- InGaZnO4 in the amorphous state, Zn atom (bonded to 4 O; 3.33 Å from the defect) at an O vacancy holding one H (charge -1; as H on metal; the missing O was bonded to 2 In, 1 Ga and 1 Zn; nearest metals In at 1.6 Å, In at 2.0 Å, Zn at 2.2 Å, Ga at 3.3 Å and Ga at 3.4 Å): r²SCAN (remark: such values missed their lab check; a learned potential made the glass; metals trap two of the electrons, and in HSE06 such forms are almost never as stable as charge +1) C_Q (e²qQ/h) of ⁶⁷Zn 18.8 MHz, EFG tensor asymmetry 0.20
- a-InGaZnO (In:Ga:Zn = 5:1:6), Zn atom (bonded to 3 O; to 4 O without the defect; 3.77 Å from the defect) at interstitial H (charge -1; as a hydroxyl; nearest metals Zn at 2.5 Å, In at 2.6 Å, In at 2.6 Å, Ga at 2.7 Å and Zn at 2.9 Å): r²SCAN (remark: such values missed their lab check; a learned potential made the glass; it may ionize in a larger cell; metals trap two of the electrons, and in HSE06 such forms are almost never as stable as charge +1) C_Q (e²qQ/h) of ⁶⁷Zn 50.3 MHz, EFG tensor asymmetry 0.33
- amorphous In-Ga-Zn oxide (In:Ga:Zn = 2:1:1), Zn atom (bonded to 4 O at 1.91 to 2.03 Å), defect-free, quenched sample 2: HSE06 on r2SCAN geometries (remark: such values missed their lab check; a learned potential made the glass) C_Q (e²qQ/h) of ⁶⁷Zn 24.7 MHz
- a-InGaZnO (In:Ga:Zn = 2:1:2), Zn atom (bonded to 4 O; 3.68 Å from the defect) at an O vacancy holding two H (charge 0; as two H on metals; the missing O was bonded to 3 In and 1 Ga; nearest metals Ga at 1.9 Å, In at 2.3 Å, In at 2.6 Å, In at 2.6 Å and Ga at 3.3 Å): LAK on r2SCAN geometries (remark: such values missed their lab check; a learned potential made the glass) C_Q (e²qQ/h) of ⁶⁷Zn 16.3 MHz
- a-InGaZnO (In:Ga:Zn = 4:1:1), Zn atom (bonded to 5 O; to 4 O without the defect; 2.74 Å from the defect) at interstitial H (charge -1; as a hydroxyl; nearest metals Zn at 2.3 Å, Ga at 2.5 Å, In at 2.5 Å, Zn at 2.7 Å and Ga at 2.8 Å): HSE06 on r2SCAN geometries (remark: such values missed their lab check; a learned potential made the glass; it may ionize in a larger cell; metals trap two of the electrons, and in HSE06 such forms are almost never as stable as charge +1) C_Q (e²qQ/h) of ⁶⁷Zn -25.6 MHz
- a-InGaZnO (In:Ga:Zn = 1:1:4), Zn atom (bonded to 4 O; to 5 O without the defect; 3.92 Å from the defect) at interstitial H (charge +1; as a hydroxyl; nearest metals Zn at 2.5 Å, Zn at 2.5 Å, In at 2.6 Å, Zn at 2.7 Å and In at 2.7 Å): HSE06 on r2SCAN geometries (remark: such values missed their lab check; a learned potential made the glass; includes a lasting rearrangement of the glass) C_Q (e²qQ/h) of ⁶⁷Zn 25.8 MHz
- amorphous In-Ga-Zn oxide (In:Ga:Zn = 1:1:2), Zn atom (bonded to 4 O; 3.17 Å from the defect) at an O vacancy (charge 0; the missing O was bonded to 1 Ga and 2 Zn; nearest metals Ga at 1.5 Å, Zn at 1.6 Å, Zn at 1.7 Å, Zn at 3.2 Å and Ga at 3.3 Å): HSE06 on r2SCAN geometries (remark: such values missed their lab check; a learned potential made the glass) C_Q (e²qQ/h) of ⁶⁷Zn -25.7 MHz
- a-InGaZnO (In:Ga:Zn = 1:3:2), Zn atom (bonded to 5 O; 3.87 Å from the defect) at an O vacancy holding one H (charge -1; as H on metal; the missing O was bonded to 2 In and 1 Ga; nearest metals Ga at 1.8 Å, In at 1.8 Å, In at 2.0 Å, Ga at 3.2 Å and Ga at 3.2 Å): r²SCAN (remark: such values missed their lab check; a learned potential made the glass; it may ionize in a larger cell; metals trap two of the electrons, and in HSE06 such forms are almost never as stable as charge +1) C_Q (e²qQ/h) of ⁶⁷Zn -15.3 MHz, EFG tensor asymmetry 0.26
- a-InGaZnO (In:Ga:Zn = 3:1:2), Zn atom (neighbours O at 1.99, 2.05, 2.05 and 2.14 Å; H at 1.82 Å; nearest metal In at 2.74 Å; 1.82 Å from the defect) at interstitial H (charge -1; as H on metal; nearest metals Zn at 1.8 Å, In at 1.9 Å, In at 2.8 Å, Zn at 3.1 Å and Ga at 3.3 Å): HSE06 on r2SCAN geometries (remark: such values missed their lab check; a learned potential made the glass; usually not the lowest form at this charge) C_Q (e²qQ/h) of ⁶⁷Zn -10.6 MHz, EFG tensor asymmetry 0.84
- a-InGaZnO (In:Ga:Zn = 1:2:1), Zn atom (bonded to 4 O; 3.98 Å from the defect) at interstitial H (charge +1; as a hydroxyl; nearest metals Zn at 2.5 Å, Zn at 2.5 Å, Zn at 2.5 Å, Ga at 3.2 Å and Ga at 3.2 Å): HSE06 on r2SCAN geometries (remark: such values missed their lab check; a learned potential made the glass) C_Q (e²qQ/h) of ⁶⁷Zn -20.6 MHz
- amorphous Ga-Zn-O with Ga:Zn = 1:2, Zn atom (bonded to 4 O; to 5 O without the defect; 2.04 Å from the defect) at an O vacancy holding one H (charge -1; as H on metal; the missing O was bonded to 1 Ga and 3 Zn; nearest metals Zn at 1.5 Å, Zn at 1.6 Å, Zn at 1.8 Å, Zn at 2.0 Å and Zn at 3.3 Å): HSE06 on r2SCAN geometries (remark: such values missed their lab check; a learned potential made the glass; metals trap two of the electrons, and in HSE06 such forms are almost never as stable as charge +1) C_Q (e²qQ/h) of ⁶⁷Zn 16.5 MHz
- amorphous In-Ga-Zn oxide (In:Ga:Zn = 4:2:3), Zn atom (bonded to 4 O; 3.63 Å from the defect) at an O vacancy holding one H (charge +1; as H on metal; the missing O was bonded to 3 In and 1 Zn; nearest metals In at 2.1 Å, In at 2.3 Å, Zn at 2.3 Å, In at 2.4 Å and Zn at 3.2 Å): r²SCAN (remark: such values missed their lab check; a learned potential made the glass) C_Q (e²qQ/h) of ⁶⁷Zn 14.7 MHz, EFG tensor asymmetry 0.87
- amorphous In-Zn-O with In:Zn = 1:3, Zn atom (bonded to 4 O; 3.38 Å from the defect) at an O vacancy (charge 0; the missing O was bonded to 2 In and 1 Zn; nearest metals Zn at 1.6 Å, In at 1.9 Å, In at 2.3 Å, Zn at 2.7 Å and Zn at 3.1 Å): HSE06 on r2SCAN geometries (remark: such values missed their lab check; a learned potential made the glass; it may ionize in a larger cell) C_Q (e²qQ/h) of ⁶⁷Zn 46.1 MHz
- a-InGaZnO (In:Ga:Zn = 2:1:3), Zn atom (bonded to 4 O; 3.49 Å from the defect) at interstitial H (charge +1; as a hydroxyl; nearest metals In at 2.3 Å, Zn at 2.5 Å, In at 2.6 Å, Zn at 3.0 Å and In at 3.1 Å): HSE06 on r2SCAN geometries (remark: such values missed their lab check; a learned potential made the glass) C_Q (e²qQ/h) of ⁶⁷Zn 34.8 MHz
- a-InGaZnO (In:Ga:Zn = 5:1:3), Zn atom (bonded to 3 O; to 4 O without the defect; 2.38 Å from the defect) at an O vacancy (charge +2; the missing O was bonded to 1 Ga and 2 Zn; nearest metals Zn at 2.4 Å, Ga at 2.5 Å, Zn at 2.7 Å, Zn at 3.0 Å and Zn at 3.4 Å): HSE06 on r2SCAN geometries (remark: such values missed their lab check; a learned potential made the glass; includes a lasting rearrangement of the glass) C_Q (e²qQ/h) of ⁶⁷Zn 57.1 MHz
- amorphous Ga-Zn oxide (Ga:Zn = 1:1), Zn atom (neighbours O at 1.98, 2.04 and 2.09 Å; H at 1.68 Å; nearest metal Zn at 2.98 Å; 1.6 Å from the defect) at an O vacancy holding one H (charge +1; as H on metal; the missing O was bonded to 2 Ga and 2 Zn; nearest metals Zn at 1.6 Å, Zn at 1.9 Å, Ga at 3.1 Å, Zn at 3.1 Å and Ga at 3.2 Å): HSE06 on r2SCAN geometries (remark: such values missed their lab check; a learned potential made the glass; includes a lasting rearrangement of the glass) C_Q (e²qQ/h) of ⁶⁷Zn 8.5 MHz, EFG tensor asymmetry 0.25
- a-InGaZnO (In:Ga:Zn = 10:1:1), Zn atom (bonded to 5 O at 1.91 to 2.43 Å), melt-quench model no. 2, without defects: r²SCAN (remark: such values missed their lab check; a learned potential made the glass; the sign means little, as η is near 1) C_Q (e²qQ/h) of ⁶⁷Zn 20.5 MHz, EFG tensor asymmetry 0.93
- a-InGaZnO (In:Ga:Zn = 1:3:6), Zn atom (bonded to 4 O; 3.07 Å from the defect) at an O vacancy holding one H (charge -1; as H on metal; the missing O was bonded to 2 In, 1 Ga and 1 Zn; nearest metals In at 2.0 Å, Zn at 2.0 Å, Ga at 2.5 Å, In at 2.6 Å and Zn at 3.1 Å): HSE06 on r2SCAN geometries (remark: such values missed their lab check; a learned potential made the glass; the structure isn't a minimum in HSE06; metals trap two of the electrons, and in HSE06 such forms are almost never as stable as charge +1; includes a lasting rearrangement of the glass) C_Q (e²qQ/h) of ⁶⁷Zn -17.1 MHz